DFT results

Within optB88-vdW, Co<sub>2</sub>BiSbO<sub>6</sub> (R-3) (FM ordering) is found to have an average DOS within approximately ±0.2 eV of the Fermi level of 0.785 states/eV per atom, a near-E<sub>F</sub> spin polarization of -99.98 % and a largest local spin magnetic moment μ<sub>spin</sub> of 2.495 Bohr magnetons.